In3Ga3Se2STe3, 2D sheet
functional: PBEsol
heat of formation: -0.32 eV/atom

BiInSb2Te6 (Cm), sheet, 1 layer
functional: LDA
remark: doubtful: it includes the strain energy of another functional's geometry
heat of formation: -0.11 eV/atom

rhombohedral LaGaO3 (No. 167)
functional: SevenNet-0 (machine-learned potential)
heat of formation: -2.71 eV/atom

In3SbAs2 (No. 36)
functional: PBEsol
heat of formation: -0.14 eV/atom

Th2Al (I4/mcm)
functional: r²SCAN+SOC
remark: doubtful: it includes the strain energy of another functional's geometry
heat of formation: -0.28 eV/atom

Mg3SSeTe (No. 44)
functional: r2SCAN
remark: doubtful: it includes the strain energy of another functional's geometry
heat of formation: -1.36 eV/atom

ordered W0.5Mo0.5Te2 (No. 51), 2D sheet, 1-layer-thick film
functional: LDA
remark: doubtful: it includes the strain energy of another functional's geometry
heat of formation: -0.08 eV/atom

intermetallic Ru3TiAl2 (No. 164)
functional: PET-OMat-S (machine-learned potential)
heat of formation: -0.71 eV/atom

Ti3VO8 (C2/m)
functional: PBEsol
heat of formation: -2.92 eV/atom

ordered Sc0.5Al0.5N (No. 8)
functional: PET-MAD-S 1.6+D3(BJ) (machine-learned potential)
heat of formation: -1.86 eV/atom

BaSrS3 (I41md)
functional: WC
remark: doubtful: it includes the strain energy of another functional's geometry
heat of formation: -1.67 eV/atom

CSi2 (No. 74)
functional: PET-OMat-S (machine-learned potential)
heat of formation: 0.45 eV/atom

AsVO4 (No. 63)
functional: LDA
heat of formation: -1.78 eV/atom

ordered SrHf0.5Zr0.5O3 (No. 87)
functional: SevenNet-l3i5+D3(BJ) (machine-learned potential)
heat of formation: -3.40 eV/atom

ordered Hg0.25Zn0.75S (No. 8)
functional: SevenNet-0 (machine-learned potential)
heat of formation: -0.61 eV/atom

Cu2HfP2 (P-3m1)
functional: RPBE
remark: doubtful: it includes the strain energy of another functional's geometry
heat of formation: -0.58 eV/atom

ScIn3O6 (scandium indium oxide) (No. 146)
functional: r2SCAN
heat of formation: -2.35 eV/atom

YScGaAl3N6 (No. 5)
functional: PET-MAD-S 1.6 (machine-learned potential)
heat of formation: -1.36 eV/atom

alpha-LiIO3
functional: PBEsol
remark: doubtful
heat of formation: -0.99 eV/atom
expt.: formation enthalpy -120.31 kcal/mol, or -1.0434 eV/atom (298 K)

GeSi2C2Sn (I-4m2)
functional: PBEsol
heat of formation: 0.44 eV/atom

HfSnSe4 (P2/m)
functional: PET-OMat-S (machine-learned potential)
remark: doubtful: it includes the strain energy of another functional's geometry
heat of formation: -0.78 eV/atom

K4ZnAsP (No. 160)
functional: r2SCAN
remark: doubtful: it includes the strain energy of another functional's geometry
heat of formation: -0.56 eV/atom

La2ScS3 (lanthanum scandium sulfide) (No. 71)
functional: PBE
heat of formation: -2.02 eV/atom

Ta4C3N (Fmm2)
functional: PBEsol
heat of formation: -0.54 eV/atom